Calculated properties

1. monoclinic CsBa2SnS4Cl (space group P21/c, No. 14): r²SCAN+rVV10 G 14.6 GPa, elastic modulus 38.2 GPa, Poisson's ratio 0.31, calculated density 4.15 g/cm^3, bulk modulus of elasticity 32.8 GPa, universal anisotropic index 0.32; vs measured: CsBa2SnS4Cl (β, tetragonal): density = 4.438 g/cm³ (calculated from X-ray cell)
2. TaCo2Ni (space group P4/mmm): DFT (r2SCAN) G 139 GPa, elastic modulus 353 GPa, Poisson's ratio 0.27, calculated density 12.5 g/cm^3, bulk modulus of elasticity 251 GPa, universal anisotropic index 0.42